Calculated properties

| Formula | Symmetry | Case | Theory | C33 [GPa] | C44 [GPa] | ν (Hill average) |
|---|---|---|---|---|---|---|
| Y2Se3 | R-3m | on the lattice of La2Se3 | PBE+D3(BJ) | 7.35 | 4.68 | 0.123 |